{"formula": "layered hexagonal AlN with Ge donors on 18.8% of the cation sublattice and compensating metal-site vacancies on 6.25% of it, flat layers imposed", "case": "stress-free, one quasi-random Al36Ge9N48 cell", "xc": "r2SCAN+rVV10", "volume per cation site [Å³]": 19.69, "c/a ratio": 1.290}
{"formula": "amorphous oxide of Ga and Zn in the atomic ratio 1:2", "case": "O atom (bonded to 2 Ga and 1 Zn; 2.91 Å from the defect) at an O vacancy holding one H (charge -1; as H on metal; the missing O was bonded to 2 Ga and 2 Zn; nearest metals Ga at 1.8 Å, Zn at 2.6 Å, Zn at 2.8 Å, Zn at 3.3 Å and Zn at 3.4 Å)", "xc": "LAK on r2SCAN geometries", "remark": "such values missed their lab check; a learned potential made the glass; metals trap two of the electrons, and in HSE06 such forms are almost never as stable as charge +1; includes a lasting rearrangement of the glass", "quadrupole coupling C_Q of ¹⁷O [MHz]": 4.25}
{"formula": "amorphous In-Zn oxide (In:Zn = 1:5)", "case": "O atom (bonded to 4 Zn; 3.55 Å from the defect) at interstitial H (charge -1; as H on metal; nearest metals Zn at 1.6 Å, In at 2.1 Å, Zn at 2.6 Å, Zn at 3.2 Å and Zn at 3.2 Å)", "xc": "LAK on r2SCAN geometries", "remark": "such values missed their lab check; a learned potential made the glass; usually not the lowest form at this charge", "quadrupole coupling C_Q of ¹⁷O [MHz]": -2.58}
{"formula": "gaseous TaCl(NMe2)", "case": "name: chloro(dimethylamido)tantalum", "xc": "binary-encounter-Bethe (BEB) theory on Hartree-Fock orbitals with an ωB97M-V threshold", "remark": "not checked against measurements; Hartree-Fock's electronic state may differ from DFT's; a ground state's spin is unsure; spin-contaminated", "electron-impact ionization rate coefficient (Maxwellian electrons, kT = 2 eV) [m³/s]": 1.1e-15, "electron-impact ionization rate coefficient (Maxwellian electrons, kT = 3 eV) [m³/s]": 6.1e-15, "electron-impact ionization rate coefficient (Maxwellian electrons, kT = 5 eV) [m³/s]": 3e-14, "electron-impact ionization rate coefficient (Maxwellian electrons, kT = 10 eV) [m³/s]": 1.3e-13}
{"formula": "TiO₂:Zr (rutile, 1 Zr_Ti in 8 f.u.)", "case": "(110) film clamped to the lattice of MoO2, space group Cm, the ideal rutile cell's axes a ≤ b", "xc": "r2SCAN+rVV10", "remark": "not checked against measurements; for one orientation of the dopants; undoped rutile TiO2 comes out much too soft; includes local shifts around the defects", "mean polar displacement of Ti along a [Å]": 0.032, "mean polar displacement of Ti along b [Å]": 0.032, "mean polar displacement of Ti along c [Å]": 0.002}
{"formula": "HF adsorbed on the Rh(111) surface", "xc": "optB88-vdW//rev-vdW-DF2", "remark": "the same calculation in rev-vdW-DF2 missed its lab check", "adsorption energy (negative if bound) [eV]": -0.21}
{"formula": "α-quartz SiO₂", "sg": "P3₂21, no. 154", "case": "Cuᵢ, net spin 0 μB at charge +1 and 1 μB at charge 0", "xc": "r2SCAN + one-dimensional multiphonon theory with HSE06 coupling", "remark": "one charge is never the lowest (negative U); one vibration describes it poorly; from an extrapolated curve; near or past the s-wave limit, so it only shows fast capture; such values missed their lab check badly, and real capture can be far faster", "direct multiphonon capture cross-section at 300 K (electron capture at charge +1) [cm²]": 2.2e-12}
{"formula": "ZrO₂ (polar orthorhombic Pca2₁) doped with Ba on 9.38% of the cation sublattice and charge-balanced by vacancies on 4.69% of O sites", "case": "stress-free, one quasi-random Zr29Ba3O61 cell", "xc": "HSE", "remark": "not checked against measurements; the polar phase is strongly distorted", "lattice constant a [Å]": 5.297, "lattice constant b [Å]": 5.126, "lattice constant c [Å]": 5.182}
{"formula": "the aqueous oxidation of the Ge-H bond of Ge(SiH3)F2-H (a cluster model of SiGe) by H2O2", "case": "3 further explicit waters, etchant at 1 mol/L, multistep oxidation", "xc": "LC-ωPBE-D3(BJ)/SMD//B3LYP-D4", "remark": "this method missed its lab check; the change with temperature is unreliable; ωB97M-V's barriers for Ge and SiGe are far above those from measured etch rates", "log10 of the Eyring rate per bond in s⁻¹ (80 °C, 1 mol/L of etchant)": -11.4}
{"formula": "Si", "case": "Re_Si, net spin 2 μB at charge +1 and 1 μB at charge 0", "xc": "DD-r2SCAN", "remark": "such barriers missed their lab check, and real ones can be far lower", "classical capture barrier from the configuration-coordinate curves (hole capture at charge 0) [eV]": 0.00, "Marcus capture barrier (hole capture at charge 0) [eV]": 0.00}
{"formula": "noncentrosymmetric orthorhombic Pca2₁ polymorph of HfO₂", "case": "clamped to the polar phase's (011) plane at +3% biaxial strain, in its own lowest orientation", "xc": "DFT-LDA", "remark": "not checked against measurements", "shortest edge of the pseudocubic cell [Å]": 4.986, "middle edge of the pseudocubic cell [Å]": 5.024, "longest edge of the pseudocubic cell [Å]": 5.338}
{"formula": "gas-phase dissociative electron attachment e⁻ + RuMeF3 → RuMeF2⁻ + F", "xc": "B2GP-PLYP-D3(BJ)//ωB97X-D3(BJ)", "remark": "not checked against measurements; a ground state's spin is unsure", "thermochemical threshold energy at 0 K [eV]": 1.32}
{"formula": "Ni₂Si", "sg": "Pnma, no. 62", "case": "Co_Ni, the 4c Ni site whose nearest neighbor is Si at 2.29 Å", "xc": "PBEsol + defect scattering theory", "remark": "not checked against measurements", "residual resistivity in the dilute limit (averaged over directions) [μΩ cm per at.%]": 3.71}
{"formula": "gas-phase reaction [Mg(NHtBu)2]2 → 2 Mg(NHtBu)2", "xc": "a collision-limit estimate on ωB97M-V//PBE0-D3(BJ)", "remark": "not checked against measurements", "log10 of an upper bound on the high-pressure rate constant in s⁻¹ (200 °C)": -7.0, "log10 of an upper bound on the high-pressure rate constant in s⁻¹ (300 °C)": -2.0, "log10 of an upper bound on the high-pressure rate constant in s⁻¹ (400 °C)": 1.5}
{"formula": "bare Co(0001)", "case": "reaction Ru(EtCp)2 → C14H17Ru* + H* (by C-H scission; Ru(EtCp)2 = bis(ethylcyclopentadienyl)ruthenium) at a full inhibitor layer of ethanol (bound by EtOH → C2H5O* + ½ H2; 5.4 per nm²), less one molecule per cell,, 1.47 nm² cell", "xc": "optB88-vdW//r2SCAN+rVV10", "remark": "not checked against measurements; an unconfirmed saddle; the reference layer relaxed to a lower form", "transition-state energy (relative to the separated reactants) [eV]": 0.70, "activation barrier (from the adsorbed state) [eV]": 1.47, "shift of the transition-state energy by the inhibitor (inhibited less uninhibited surface, each at its best site) [eV]": 1.14}
{"formula": "H₃O⁺-mediated Si–C bond hydrolysis in SiF₃–CH₃ (low-k SiCOH cluster model) in aqueous solution", "case": "4 further explicit waters, etchant at 1 mol/L, associative path", "xc": "PBE0-D3(BJ)/SMD//B3LYP-D4", "remark": "this method missed its lab check; probably too high, as the hydronium must stay beside the bond", "Gibbs energy of the reactant complex relative to the separated reactants (25 °C) [kJ/mol]": 31.0, "Gibbs energy of the first transition state relative to the separated reactants (Si-O forms and H transfer, 25 °C) [kJ/mol]": 74.5, "Gibbs energy of the intermediate relative to the separated reactants (adduct, 25 °C) [kJ/mol]": 68.8, "Gibbs energy of the second transition state relative to the separated reactants (Si-O forms, Si-C breaks and H transfer, 25 °C) [kJ/mol]": 164.9, "Gibbs energy of the product complex relative to the separated reactants (25 °C) [kJ/mol]": -36.1}
{"formula": "B-doped Si₃Ge (P-4m2, 2.08% of Si sites substituted, 7.5×10²⁰ cm⁻³)", "case": "ordered alloy, periodic array of neutral dopants, site beside 4 Si, at the undoped r2SCAN lattice, site symmetry -42m, no spin-orbit coupling", "xc": "LAK on r2SCAN geometries", "remark": "the same calculation in HSE06 missed its lab check; another form is close in energy, and other methods may prefer it", "computed change in the band gap (undoped host with as many holes in jellium) [eV]": 0.015, "optical effective mass (undoped host with as many holes in jellium) [m_e]": 0.360, "unscreened plasma energy (undoped host with as many holes in jellium) [eV]": 1.70}
{"formula": "Ru(0001), with a quarter layer of O in hcp hollows (2×2)", "case": "surface Ru atom (bonded to 9 Ru, and to O and C of the adsorbate; 1.2 Å below the adsorbate-free surface's top heavy atom; one of 2 alike) beside intact adsorbed RuCpEt(CO)2, coverage 0.99 per nm²", "xc": "PBEsol ΔSCF on r2SCAN+rVV10 geometries", "remark": "its lab check passed, but had no case like this; at best metastable, as a reacted form is lower", "core-level Ru 3d5/2 binding energy (from the Fermi level, calibrated to one measured line) [eV]": 279.82, "core-level Ru 3d5/2 binding-energy shift (relative to the substrate's own line) [eV]": -0.17}
{"formula": "the gas-phase dissociative electron attachment e⁻ + Hf(SiH3)(OMe)3 → Hf(OMe)3 + SiH3⁻", "xc": "PBE0-D3(BJ)//ωB97X-D3(BJ)", "remark": "not checked against measurements", "thermochemical threshold energy at 0 K [eV]": 1.53}
{"formula": "the aqueous cleavage of the Si-H bond of Si(OSiH3)(SiH3)2-H (a cluster model of silicon's native oxide) by OH⁻", "case": "3 further explicit waters, etchant at 1 mol/L, associative path", "xc": "r2SCAN-D4/SMD//B3LYP-D4", "remark": "this method missed its lab check", "Gibbs energy of the reactant complex relative to the separated reactants (25 °C) [kJ/mol]": 35.3, "Gibbs energy of the intermediate relative to the separated reactants (adduct, 25 °C) [kJ/mol]": 13.0, "Gibbs energy of the second transition state relative to the separated reactants (Si-H breaks and 2 H transfers, 25 °C) [kJ/mol]": 23.5, "Gibbs energy of the product complex relative to the separated reactants (25 °C) [kJ/mol]": -95.3}
{"formula": "layered Ruddlesden-Popper perovskite Ba₂TiO₄", "case": "(001) film at 0% biaxial strain, space group Fmm2, the ideal Ruddlesden-Popper cell's axes a ≤ b, single domain at 0 K and fixed strain", "xc": "r2SCAN+rVV10 with PBEsol's Born charges and ε∞", "remark": "this method missed its lab check; functionals disagree on whether it's polar; the cell is polar, so this may be a frozen ferroelectric's response", "mean static permittivity": 77.2, "static permittivity normal to the film": 19.7, "static permittivity along a": 106, "static permittivity along b": 106, "static permittivity along c": 19.7}
{"formula": "gas-phase reaction Hf(CH3O)(MeCp)2(CH3) + cyclo[NHSiH2NHSiH2] → Hf(NHSiH2NHSiH2OCH3)(MeCp)2(CH3)", "case": "second reactant: a molecular model of a silazane ring of two Si; surface modeled: silicon nitride", "xc": "ωB97X-D3(BJ)", "remark": "a structure keeps a stray imaginary mode", "transition-state entropy at 298 K and 1 bar (relative to the separated reactants, singlet path, step 1 of 2) [J/(mol K)]": -202.6, "zero-point contribution to the transition-state enthalpy (relative to the separated reactants, singlet path, step 1 of 2) [kJ/mol]": 9.1}
{"formula": "Al(CH3)2Cl/GaAs(110) (clean surface)", "case": "coverage 0.74 per nm², intact", "xc": "HSE06-D3//r2SCAN+rVV10", "remark": "the same calculation in r2SCAN+rVV10 missed its lab check; counts from the monomer, though the vapour can be largely dimers", "adsorption energy (negative if bound) [eV]": -1.82}
{"formula": "the gas-phase protolysis CuCl + HCOOH → Cu(HCOO) + HCl", "xc": "collision-limit rate theory on PW6B95-D3(BJ)//ωB97X-D3(BJ)", "remark": "the same calculation in ωB97M-V missed its lab check on rates; no saddle was found, and the real rate may be far lower; the pair may be trapped as a complex", "log10 of an upper bound on the rate constant in cm³ molecule⁻¹ s⁻¹ (100 °C, high-pressure limit)": -15.8, "log10 of an upper bound on the rate constant in cm³ molecule⁻¹ s⁻¹ (200 °C, high-pressure limit)": -14.5, "log10 of an upper bound on the rate constant in cm³ molecule⁻¹ s⁻¹ (300 °C, high-pressure limit)": -13.7, "log10 of an upper bound on the rate constant in cm³ molecule⁻¹ s⁻¹ (400 °C, high-pressure limit)": -13.0}
{"formula": "Cr substitution at Mo paired with a neighbouring H adatom, free-standing 2D 2H-MoS₂", "xc": "HSE", "remark": "may be a broken-symmetry spin state; such sites, shapes and spins missed their lab check", "net spin moment (charge +1) [μB]": 0.0, "net spin moment (charge 0) [μB]": 1}
{"formula": "amorphous Al2O3 with 7.2 OH per nm²", "case": "reaction CF3C2H4SH → C3H4F3S* + H* (by S-H scission), 1.11 nm² cell", "xc": "r2SCAN+rVV10", "remark": "one patch of a glass that a learned potential made; the slab has a lower form", "Bader charge of the reacting O atom at the transition state [e]": -1.59, "Bader charge of the reacting Al atom at the transition state [e]": 2.57, "Bader charge of the reacting S atom at the transition state [e]": -0.60, "Bader charge of the reacting H atom at the transition state [e]": 0.45}
{"formula": "an O vacancy near the interface of SiO2 on the polar faces of GaN", "case": "1.2 Å into the amorphous SiO2 from interface 1, the Ga face, (0001), of GaN against SiO2, at a site bonded to 1 Ga + 1 Si", "xc": "HSE", "remark": "one site in one model; this method missed its lab check; includes rebonding", "mass-weighted displacement ΔQ between the charge states (+2/0) [amu^½ Å]": 15.0}
{"formula": "rutile SnO₂", "sg": "P4₂/mnm, no. 136", "case": "F_O–V_Sn complex, charge -2, spin 1/2, about C1 symmetry, nucleus: Sn with 6 O at 2.03 to 2.07 Å, 3.95 Å from the atom with the most spin", "xc": "r2SCAN on HSE06 geometries", "net spin on the atom (in its Voronoi cell) [electrons]": 0.000}
{"formula": "dissociation of adsorbed SiF₃CH₃ into SiF₂CH₃* and F* on Si-terminated t-MoSi₂(112) (tetragonal)", "xc": "rev-vdW-DF2", "remark": "not checked against measurements", "reaction energy (each species adsorbed separately) [eV]": -0.74}
{"formula": "wurtzite ZnO with Na on 8.33% of the cation sites and In on 8.33% of the cation sites", "case": "stress-free, one quasi-random Zn40Na4In4O48 cell", "xc": "DFT-LDA", "remark": "not checked against measurements; the gap is narrow, which makes responses unsure", "static permittivity perpendicular to c (at fixed strain)": 10.06, "static permittivity along c (at fixed strain)": 10.94}
{"formula": "amorphous In2O3", "case": "O atom (neighbours In at 2.02 Å (which has 5 O), In at 2.03 Å (6 O), In at 2.06 Å (5 O)), defect-free, quenched sample 2, 1 eV broadening, energy scale calibrated to ZnO's measured peak", "xc": "r2SCAN with half a core hole", "remark": "such values missed their lab check; a learned potential made the glass", "onset of the O K-edge absorption (where the cross-section reaches 0.25 Mb) [eV]": 531.33, "centroid of the O K-edge absorption (over 528 to 548 eV) [eV]": 538.77, "peak energy of the O K-edge absorption (1st of 3 peaks) [eV]": 533.1, "peak energy of the O K-edge absorption (2nd of 3 peaks) [eV]": 540.1, "peak energy of the O K-edge absorption (3rd of 3 peaks) [eV]": 545.1}
{"formula": "gas-phase reaction Ti(iBu)Cl3 → TiHCl3 + Me2C=CH2", "xc": "PBE0-D3(BJ)", "remark": "not checked against measurements", "reaction enthalpy at 298 K [kJ/mol]": 139.4, "reaction entropy at 298 K and 1 bar [J/(mol K)]": 168}